Computed values

Compound & Space group & Functional & Total-energy difference E − E_P4/mnc [meV/atom] \\
\hline
cubic potassium hexachlorostannate(IV) & - & PET-OMAD-S (machine-learned potential) & 4.33 \\
K₂GeBr₆ & P2₁/c, no. 14 & DFT (PBE) & -3.23 \\